| Compound | Case | Method | Remark | Result |
|---|---|---|---|---|
| clean ruthenium (0001) surface | reaction [C6H15O3Si]* + Hf(NEtMe)4 → NEtMe* + [C6H15O3Si]Hf(NEtMe)3* (Hf(NEtMe)4 = tetrakis(ethylmethylamido)hafnium) at a full inhibitor layer of trimethoxy(propyl)silane (bound by Si(nPr)(OMe)3 → SiC6H15O3* + ½ H2; 1.9 per nm²), 1.57 nm² periodic slab model | rev-vdW-DF2//r2SCAN+rVV10 | not checked against measurements | ΔE‡ relative to the separated reactants 2.18 eV; barrier height measured from the adsorbed state 2.94 eV; energy change of reaction from isolated reactants to adsorbed products 0.18 eV |
| amorphous SiO<sub>2</sub> with an areal OH density of 4.1 groups/nm² | reaction O-H* + SiH3(NiPr2) → O-SiH3* + HNiPr2 (first ligand exchange), 1.45 nm² simulation cell | rev-vdW-DF2//r2SCAN+rVV10 | not checked against measurements; one patch of a glass that a learned potential made; the reference surface relaxed to a lower form | adsorption energy before reaction, E(adsorbed) − E(separated) -1.06 eV; ΔE<sub>rxn</sub> from the separated reactants to the separated products -0.66 eV; reaction energy from separated reactants to separated products, best site found -0.79 eV; energy change from separated reactants to products still adsorbed on the surface -1.09 eV; ΔE<sub>des</sub> of the gaseous product 0.43 eV |